Calculations on trigonal CuAgPt (space group P3m1) with EAM (force field) yield a bulk modulus of 147 GPa.
With PBEsol, we obtain for rhombohedral Zn2HgCdSe4 (space group R3m) a bulk modulus of 57 GPa.
With PET-MAD-S 1.6+D3(BJ) (machine-learned potential), we obtain for rhombohedral IrRbS2 (space group R-3m) a bulk modulus of 80 GPa.
With PET-OMat-S (machine-learned potential), we obtain for hexagonal Sr2Zn2GeSn (space group P-6m2) a bulk modulus of 39 GPa.
Calculations on Ti4AuAg (space group P4/mmm) with EAM (force field) (remark: doubtful: it relaxed to a cell whose proportions differ from the given one's by over 8%) yield a bulk modulus of 104 GPa.
Calculations on Cd6Te3S2Se (space group Cm) with Stillinger-Weber (force field) yield a bulk modulus of 49 GPa.
Calculations on cubic InCoFeTi (space group F-43m) with vdW-DF2 yield a bulk modulus of 144 GPa.
Calculations on tetragonal PdIrTi6 (space group I4/mmm) with PET-OMat-S (machine-learned potential) yield a bulk modulus of 138 GPa.
With EAM (force field), we obtain for tetragonal AgPt8 (space group I4/mmm) a bulk modulus of 270 GPa.
With PET-OMAD-S (machine-learned potential), we obtain for orthorhombic PtSnS4 (space group Imma) a bulk modulus of 42 GPa.
Calculations on monoclinic SnCdCu2STe3 (space group Cm) with MACE-MPA-0 (machine-learned potential) yield a bulk modulus of 44 GPa.
With LDA, we obtain for cubic AlCoSi (space group F-43m) a bulk modulus of 163 GPa.
With HSE06+D3(BJ), we obtain for triclinic TlClBr2 (space group P1) a bulk modulus of 15 GPa.
Calculations on cubic AlNiP (space group F-43m) with SOGGA11 yield a bulk modulus of 117 GPa.
With PBEsol, we obtain for BaCa (space group Pm-3m) a bulk modulus of 12 GPa.
Calculations on cubic AlNiRuTa (space group F-43m) with PBEsol yield a bulk modulus of 227 GPa.